Computed values

Q: What does DSH give for a Sb atom occupying a S lattice site (SbS) in K2MoO2S2 (C2/c) (1 out of 8) (remark: doubtful: a missing or small moment may come from starting with too little spin, or none)?
A: The calculated largest gap near E_F is 1.015 eV, the calculated energy of the lowest unoccupied state relative to the highest occupied state is 0.000 eV, the net spin magnetic moment per cell is 0.000 μ_B and the max. atomic spin moment m_s is 0.000 μ_B.

Task: estimate the HSE06 result for a Fe atom occupying a vanadium lattice site (Fe_V) in VMoRu (P4/nmm) (1 out of 8).
Answer: substitution energy E_sub 1.14 eV

Task: estimate the r²SCAN result for ordered Sr0.5Ca0.5ZnSi (P-3m1).
Answer: cell parameter a 4.237 Å, cell length c 8.642 Å, crystal density 3.889 g/cm^3, mean NN distance 2.715 Å and shortest interatomic contact 2.446 Å

Task: estimate the rVV10+SOC result for a La atom occupying a Ca lattice site (LaCa) in CaRhAl5 (P4/mmm) (1 out of 4).
Answer: density of electronic states g(E) within roughly 0.4 eV on either side of the Fermi level 0.326 states/eV per atom

Q: What does r²SCAN give for a Mo atom occupying a Nb lattice site (MoNb) in Hf2ZrNbN4 (Pmm2) (1 out of 4)?
A: The density of electronic states g(E) within roughly 0.4 eV on either side of the Fermi level is 0.324 states/eV per atom.

Q: What does PBEsol give for In4AlN5 (I-4m2)?
A: The c44 is 87.81 GPa, the ν_VRH is 0.317, the theoretical Vickers hardness (H_v, empirical model) is 9.226 GPa, the speed of sound (longitudinal, polycrystalline) is 5.955 km/s, the transverse wave speed c_T in a polycrystalline solid is 3.080 km/s and the Debye temperature from elastic constants is 422.5 K.

Q: What does PET-OMat-S (machine-learned potential) give for tin-site rhenium in stannite Cu2S4SnZn (1 out of 5)?
A: The substitution energy E_sub is 1.90 eV.

Q: What does r²SCAN give for the neutral Sn vacancy (VSn) in La3CoAl3Sn2 (P31m) (27-atom supercell, elemental reference states)?
A: The formation energy is 1.90 eV.

Q: What does r²SCAN give for TaCo2 (Fd-3m)?
A: The magnetization M is 1.01 μB/atom.

Task: estimate the HSE06 result for the (100) surface of Sc2Mn2Ga2C (C2/m) (8.7 Å film).
Answer: density of electronic states g(E) within roughly 0.2 eV on either side of the Fermi level 0.376 states/eV per atom, spin polarization around the Fermi energy 12.15 % and max. atomic spin moment m_s 3.879 μ_B

Q: What does PBEsol give for Cd substituting for In in Ba5Pt2In (Fmmm) (1 in 4)?
A: The density of electronic states g(E) within roughly 0.4 eV on either side of the Fermi level is 0.781 states/eV per atom.

Task: estimate the HSE06 result for a RuNi2Ga3(101) slab (P4/mmm) (film 8.4 angstroms in thickness).
Answer: density of electronic states g(E) within roughly 0.2 eV on either side of the Fermi level 0.297 states/eV per atom

Q: What does r²SCAN give for CaFeNiSi2 (I-4m2)?
A: The cell parameter a is 3.884 Å, the cell length c is 9.925 Å, the crystal density is 4.676 g/cm^3, the mean NN distance is 2.424 Å and the shortest interatomic contact is 2.270 Å.

Task: estimate the SevenNet-l3i5 (machine-learned potential) result for a W atom occupying a Ta lattice site (WTa) (site 2 of 2) in ordered Hf0.5Zr0.5TaSe4 (Cm) (1 out of 4) (remark: doubtful: it includes the strain energy of another functional's geometry).
Answer: substitution energy E_sub 1.48 eV

Task: estimate the SevenNet-l3i5 (machine-learned potential) result for a Ca atom occupying a Zn lattice site (CaZn) in 2H-ZnS (1 out of 18).
Answer: substitution energy E_sub -1.71 eV

Task: estimate the HSEsol result for As substituting for P in LaTiPO (P4/nmm) (1 in 8).
Answer: density of electronic states g(E) within roughly 0.4 eV on either side of the Fermi level 0.328 states/eV per atom

Task: estimate the r2SCAN+D3(BJ) result for a sheet of ScHCl (R-3m) (3 layers).
Answer: cleavage energy E_cl 0.30 J m-2

Task: estimate the HSE06 result for neutral Zn on the Cd site (ZnCd) in ordered Cd0.25Zn0.75S0.75Se0.25 (Amm2) (cell size N_atoms = 32).
Answer: calculated largest gap near E_F 2.283 eV and calculated energy of the lowest unoccupied state relative to the highest occupied state 2.283 eV

Task: estimate the HSE06 result for a Zn atom occupying an Ag lattice site (ZnAg) (site 1 of 3) in SrAg6As2 (P4/mmm) (1 out of 24).
Answer: density of electronic states g(E) within roughly 0.4 eV on either side of the Fermi level 0.258 states/eV per atom

Q: What does r2SCAN-L give for the neutral Ta vacancy (Vac_Ta) in Ta2V3Ni (R-3m) (cell size N_atoms = 24)?
A: The density of electronic states g(E) within roughly 0.4 eV on either side of the Fermi level is 1.125 states/eV per atom.

Q: What does r2SCAN+rVV10+SOC give for a Ga atom occupying a Sc lattice site (GaSc) (site 2 of 2) in Sc2AlN3 (Pmmn) (1 out of 16)?
A: The substitution energy E_sub is 4.07 eV.

Q: What does HSE06 give for Ir3RhSn2 (Pmn21)?
A: The density of electronic states g(E) within roughly 0.4 eV on either side of the Fermi level is 0.393 states/eV per atom and the energy of mixing ΔE_mix (reference states: Rh2Sn and Ir2Sn, both in space group Pnma) is 3.618 meV atom⁻¹.

Task: estimate the r²SCAN result for an Al2B2P3Sb(11-20) slab (R3m) (film 9.1 angstroms in thickness).
Answer: mean NN distance 2.119 Å, film thickness measured between the outermost atomic centers 8.177 Å and shortest interatomic contact 1.874 Å

Q: What does SevenNet-0 (machine-learned potential) give for Ba2Mg2Ga (C2/c)?
A: The E_form is -0.23 eV atom⁻¹.

Task: estimate the EV93 result for a PtPd3Ag2(100) slab (P21/m) (film 7.9 angstroms in thickness).
Answer: work function φ 4.44 eV

Task: estimate the HSE06 result for a neutral Rh vacancy in Rh6SnSb (Fm-3m) (32-atom cell, from the pure elements) (remark: doubtful: it includes the strain energy of another functional's geometry).
Answer: formation energy 2.11 eV

Q: What does r²SCAN give for Ca2Zn3In (Cm)?
A: The cell parameter a is 10.70 Å, the unit-cell parameter b is 4.577 Å, the cell length c is 7.408 Å, the crystal density is 4.859 g/cm^3, the mean NN distance is 2.806 Å and the lattice parameter β (conventional cell) is 132.5 °.

Task: estimate the PBEsol result for an Ir3Co(100) slab (Imm2) (film 6.7 angstroms in thickness).
Answer: magnetization M 0.53 μB/atom

Q: What does rVV10 give for a two-dimensional structure of SnZrBr6 (C2/m) (2-layer)?
A: The cleavage energy E_cl is 0.27 J m-2.

Task: estimate the HSE06 result for a Pd atom occupying a Ge lattice site (PdGe) in thortveitite-type In2Ge2O7 (C2/m) (1 out of 6) (remark: doubtful: it includes the strain energy of another functional's geometry).
Answer: substitution energy E_sub 6.94 eV

Task: estimate the PBEsol result for a neutral Ta vacancy (site 2 of 2) in Ta3NbCo12 (P-6m2) (48-atom cell).
Answer: density of electronic states g(E) within roughly 0.4 eV on either side of the Fermi level 1.247 states/eV per atom, spin polarization around the Fermi energy -6.41 %, net spin magnetic moment per cell 7.539 μ_B and max. atomic spin moment m_s 0.903 μ_B

Task: estimate the PBEsol result for a neutral Xe interstitial in Ti3Ag3S8 (R-3m) (28-atom cell).
Answer: density of electronic states g(E) within roughly 0.4 eV on either side of the Fermi level 0.367 states/eV per atom